r2SCAN run on cubic AlP [#216], undissociated screw dislocation, Burgers vector 1/2⟨110⟩, line along ⟨110⟩, core structure: glide set, reconstructed with a double period, dipole array with cores 19 Å apart (remark: this method missed its lab check) finished: dislocation core energy difference from the r2SCAN lowest-energy core reconstruction = 0.039 eV/Å
dielectric-dependent r²SCAN hybrid on r²SCAN geometries run on cubic ZnS [#216], 90° partial dislocation of Shockley type, Burgers vector 1/6⟨112⟩, line along ⟨110⟩, glide plane (111), core structure: glide set, unreconstructed, dipole array with cores 18 Å apart (remark: the same calculation in r2SCAN missed its lab check) finished: relative core energy ΔE_core (vs the r2SCAN ground-state core, mean of S and Zn cores) = 0.006 eV/Å
HSE06 on r²SCAN geometries run on cubic BP [#216], Frank partial at the edge of an interstitial-type faulted loop, Burgers vector 1/3⟨111⟩, line along ⟨110⟩, fault plane (111), core structure: 5/7 ring, with every atom fourfold, dipole array with cores 16 Å apart (remark: the same calculation in r2SCAN missed its lab check; the cell has little or no gap, so it may not be converged; an electronic state is unsure) finished: relative core energy ΔE_core (vs the r2SCAN ground-state core, mean of B and P cores) = 0.034 eV/Å
r2SCAN run on cubic Ge [#227], undissociated screw dislocation, Burgers vector 1/2⟨110⟩, line along ⟨110⟩, core structure: shuffle set, in the middle of a six-membered ring, dipole array with cores 19 Å apart (remark: this method missed its lab check; the cell has little or no gap, so it may not be converged; the lowest core is split in two, so its energy depends on the cell) finished: dislocation core energy difference from the r2SCAN lowest-energy core reconstruction = 0.200 eV/Å
dielectric-dependent r²SCAN hybrid on r²SCAN geometries run on cubic GaSb [#216], 30° partial dislocation of Shockley type, Burgers vector 1/6⟨112⟩, line along ⟨110⟩, glide plane (111), core structure: Ga core: glide set, with its core atoms paired along the line; Sb core: glide set, unreconstructed, dipole array with cores 21 Å apart (remark: the same calculation in r2SCAN missed its lab check; the cell has little or no gap, so it may not be converged; an electronic state is unsure; the structures' cores lie at unlike spacings) finished: relative core energy ΔE_core (vs the r2SCAN ground-state core, mean of Ga and Sb cores) = 0.049 eV/Å
r2SCAN run on hexagonal AlN [#186], c-type threading dislocation, Burgers vector [0001], line along [0001], core structure: double 6 ring, with bonds between like atoms, dipole array with cores 19 Å apart (remark: this method missed its lab check) finished: dislocation core energy difference from the r2SCAN lowest-energy core reconstruction = 0.289 eV/Å
HSE06 on r²SCAN geometries run on cubic BAs [#216], 30° partial dislocation of Shockley type, Burgers vector 1/6⟨112⟩, line along ⟨110⟩, glide plane (111), core structure: shuffle set, without the glide set's core column, dipole array with cores 16 Å apart (remark: the same calculation in r2SCAN missed its lab check; the structures' cores lie at unlike spacings) finished: relative core energy ΔE_core (vs the r2SCAN ground-state core, mean of As and B cores) = 0.688 eV/Å
HSE06 on r²SCAN geometries run on SiC [P63mc], basal 30° Shockley partial, 4H polytype, Burgers vector 1/3⟨1-100⟩, line along ⟨11-20⟩, glide plane (0001), core structure: shuffle set, without the glide set's core column, dipole array with cores 17 Å apart (remark: the same calculation in r2SCAN missed its lab check; the cell has little or no gap, so it may not be converged; the structures' cores lie at unlike spacings) finished: relative core energy ΔE_core (vs the r2SCAN ground-state core, mean of C and Si cores) = 0.947 eV/Å